the gas-phase dissociation RuI2(CO)⁺ → RuI2⁺ + CO by ωB97M-V//ωB97X-D3(BJ) (remark: not checked against measurements; a ground state's spin is unsure) -> dissociation energy at 0 K 1.75 eV
gas-phase process MoO<sub>2</sub>Cl<sub>2</sub>(OH<sub>2</sub>)⁻ → MoO<sub>2</sub>Cl<sub>2</sub>⁻ + H<sub>2</sub>O (parent anion made up of loosely bound fragments) by ωB97M-V//ωB97X-D3(BJ) (remark: not checked against measurements) -> dissociation energy at 0 K 0.39 eV
gas-phase cleavage of the parent ion TaCl<sub>4</sub>(NSi<sub>2</sub>H<sub>6</sub>)⁺ into the fragment ion TaCl<sub>3</sub>(NSi<sub>2</sub>H<sub>6</sub>)⁺ and atomic Cl by ωB97M-V//ωB97X-D3(BJ) (remark: not checked against measurements) -> dissociation energy at 0 K 0.95 eV
gas-phase reaction SbHCl⁻ → SbH + Cl⁻ by ωB97M-V//ωB97X-D3(BJ) (remark: not checked against measurements) -> dissociation energy at 0 K 1.22 eV